Simulation summary

compound, symmetry, theory, remark, total magnetic moment per atom [μB per atom]
Cr7O12, P1, r2SCAN+U, the magnetic order is undecided, 0.95